Calculated properties

Compound & Theory & Remark & Metal work function after separation from the dielectric [eV] & Unrelaxed work of adhesion [J m⁻²] \\
\hline
crystalline Ta3Zr on amorphous ZrO2 with 2 O/nm² between them & r2SCAN meta-GGA & a learned potential made the glass & 4.275 & 3.556 \\
crystalline Nb3TaN4 on amorphous ZrO2 with 2 O/nm² between them & r2SCAN meta-GGA & a learned potential made the glass & 5.179 & 4.112 \\